Computed values

dried amorphous SiO2, with strained, exposed Si and 1.4 free OH per nm², tricarbonyl(trimethylenemethane)ruthenium adsorbed, 1.45 nm² cell / transition-state theory on HSE06-D3(BJ)//r2SCAN+rVV10 (remark: not checked against measurements; one patch of a glass that a learned potential made; the slab has a lower form) / Arrhenius activation energy of molecular desorption (250 °C): 0.66 eV / log10 of the rate constant of molecular desorption in s⁻¹ (150 °C): 9.8 / log10 of the rate constant of molecular desorption in s⁻¹ (250 °C): 11.3 / log10 of the rate constant of molecular desorption in s⁻¹ (350 °C): 12.3 / log10 of the rate constant of molecular desorption in s⁻¹ (450 °C): 13.0
180° domain wall on (010) in ferroelectric orthorhombic Pca2_1 Hf0.5Zr0.5O2 with N substituted for O at the wall, with the tetragonal pattern reversed and the polar layers in register, which is locally Pbca, cations ordered in planes that alternate along c, at +1% biaxial strain across the polar axis, charge -1, defect at (0.25, 0.25, 0.25) of the non-polar parent's cell, 4-fold O site, one defect per 53 Å² of wall / r2SCAN+rVV10 / shortest bond of N (at its best place at the wall): 2.11 Å / Bader charge of N (at its best place at the wall): -1.70 e / shortest bond of N (in its preferred domain): 2.10 Å / Bader charge of N (in its preferred domain): -1.70 e
one Pb atom on free-standing graphene with a four-atom vacancy (one C plus its three nearest neighbours removed) whose 6 rim atoms each carry one H / HSE06+rVV10 on r2SCAN+rVV10 geometries (remark: not checked against measurements) / barrier to pass through the sheet from where it lands: 1.74 eV
bare tungsten(110) versus amorphous SiO2, OH coverage 4.1 nm⁻², initial uptake of HfCl4 after the inhibitor 1,3-dimethylimidazol-2-ylidene (100 Pa; a full layer wherever it stays), precursor supplied at 10 Pa / transition-state theory on r2SCAN+rVV10 (no better than guessing on published processes) (remark: this method missed its lab check on sticking probabilities; first steps on ideal surfaces, not a film's selectivity; one patch of a glass that a learned potential made; the limits are for a further step that takes 1 s or no time; the slab has a lower form; this approach missed its lab check on selectivity; uptake on SiO2 may be too high; uptake on W(110) is rough) / lower limit of log10 of the uptake rate on W(110) over that on SiO2 (150 °C): -12.0 / lower limit of log10 of the uptake rate on W(110) over that on SiO2 (250 °C): -13.1 / lower limit of log10 of the uptake rate on W(110) over that on SiO2 (350 °C): -13.8 / upper limit of log10 of the uptake rate on W(110) over that on SiO2 (150 °C): -3.4 / upper limit of log10 of the uptake rate on W(110) over that on SiO2 (250 °C): -3.6 / upper limit of log10 of the uptake rate on W(110) over that on SiO2 (350 °C): -3.7
gas-phase DEA channel TaF5(py) + e⁻ → TaF5⁻ + py, py: pyridine / PBE0-D3(BJ)//ωB97X-D3(BJ) (remark: not checked against measurements) / thermochemical threshold energy at 0 K: 0.29 eV
C at the coincidence interface of Cu(111) with β-Si3N4(0001), substituting for Cu 3.2 Å from the interface plane, one solute atom per 0.50 nm², matched at 9:1 surface cells, rotated by 0°, Si3N4 strained by -0.3% and -0.3% / r²SCAN (remark: not checked against measurements; an idealized interface, with no sites tried inside the Si3N4; the solute relaxes over 1 Å off that site) / segregation energy from an interstitial site in bulk Cu (negative if bound): 0.18 eV
Si [#227], iron impurity on a silicon site at a pure-edge Lomer dislocation, Burgers vector 1/2⟨110⟩, line along ⟨110⟩, glide plane (001), core structure: 5/7 ring, one defect per 15.4 Å of line / r²SCAN (remark: this method missed its lab check; the crystal between the cell's cores is strongly sheared) / binding energy to the dislocation (positive if they attract, Fermi level 0.21 eV above the valence band): 0.92 eV / binding energy to the dislocation (positive if they attract, Fermi level 0.54 eV above the valence band): 0.86 eV
gaseous SiEt(NMe2)⁺, doublet, cation of: (dimethylamido)(ethyl)silicon / ωB97X-D3(BJ) / zero-point energy: 4.080 eV
gas-phase reaction Fe(dmamp)2 → Fe(dmamp) + dmamp, dmamp: 1-dimethylamino-2-methyl-2-propoxo / a collision-limit estimate on PBE0-D3(BJ) (remark: not checked against measurements; the functionals disagree widely; a ground state's spin is unsure) / log10 of an upper bound on the high-pressure rate constant in s⁻¹ (200 °C): -26.3 / log10 of an upper bound on the high-pressure rate constant in s⁻¹ (300 °C): -17.9 / log10 of an upper bound on the high-pressure rate constant in s⁻¹ (400 °C): -12.0
amorphous In2O3, In atom (bonded to 6 O; to 5 O without the defect; 3.65 Å from the defect) at an O vacancy holding one H (charge -1; as H on metal; the missing O was bonded to 3 In; nearest metals In at 1.8 Å, In at 1.9 Å, In at 2.2 Å, In at 3.5 Å and In at 3.5 Å) / LAK on r2SCAN geometries (remark: such values missed their lab check, which had only other elements; a learned potential made the glass; it may ionize in a larger cell; metals trap two of the electrons, and in HSE06 such forms are almost never as stable as charge +1) / quadrupole coupling C_Q of ¹¹⁵In: -158 MHz
gas-phase DEA reaction InCl(AsH3) + e⁻ → In(AsH3)⁻ + Cl / B2GP-PLYP-D3(BJ)//ωB97X-D3(BJ) (remark: not checked against measurements) / thermochemical threshold energy at 0 K: 4.12 eV
adsorbed CH3Br on Mo(321) / r2SCAN+rVV10//rev-vdW-DF2 (remark: the same calculation in rev-vdW-DF2 missed its lab check on binding energies) / harmonic free energy of adsorption at 10 Pa (200 °C): -0.08 eV / harmonic free energy of adsorption at 10 Pa (300 °C): 0.13 eV / harmonic free energy of adsorption at 10 Pa (400 °C): 0.34 eV
a-InGaZnO4 (cooling rate 270 K/ps), O atom (bonded to 2 Ga and 2 Zn; 3.95 Å from the defect) at interstitial H (charge -1; as a hydroxyl; nearest metals Ga at 2.2 Å, Ga at 2.3 Å, Ga at 2.6 Å, Zn at 2.7 Å and Ga at 2.8 Å) / HSE06 on r2SCAN geometries (remark: such values missed their lab check; a learned potential made the glass; metals trap two of the electrons, and in HSE06 such forms are almost never as stable as charge +1; includes a lasting rearrangement of the glass) / quadrupole coupling C_Q of ¹⁷O: 2.71 MHz
hydroxylated m-ZrO2(001) (7.5 bridging OH nm⁻²), reaction O-H* + HfCl4 → O-HfCl3* + HCl (first ligand exchange), 1.07 nm² simulation cell / r2SCAN+rVV10 (remark: this method missed its lab check on barriers; a higher saddle may lie on the way; a lower path may exist; the saddle covers only a later part of the step) / activation barrier (from the adsorbed state): 1.21 eV / transition-state energy (relative to the separated reactants): -1.54 eV / reverse barrier (from the adsorbed products): 0.60 eV
orthorhombic RuScSi / r2SCAN with spin–orbit coupling (remark: not checked against measurements) / product ρλ of resistivity and mean free path (constant mean free path, along a): 25.1 ×10⁻¹⁶ Ω m² / product ρλ of resistivity and mean free path (constant mean free path, along b): 9.90 ×10⁻¹⁶ Ω m² / product ρλ of resistivity and mean free path (constant mean free path, along c): 13.7 ×10⁻¹⁶ Ω m² / product ρλ of resistivity and mean free path (constant mean free path, averaged over directions): 14.0 ×10⁻¹⁶ Ω m²
aqueous Si-N bond scission in Si(NHSiH3)(NH2)2-NH2 (a cluster representing silicon nitride) by HF in the presence of H3O⁺, 1 M pre-complexed etchant, +3 explicit H2O, associative route / PBE0-D3(BJ)/SMD//B3LYP-D4 (remark: this method missed its lab check; ωB97M-V's Si-N barriers are far below those from measured etch rates) / Gibbs energy barrier at 25 °C (largest rise from the reactants or any minimum reached first): 35.6 kJ/mol / log10 of the Eyring rate per bond in s⁻¹ (25 °C, 1 mol/L of preassociated etchant): 6.6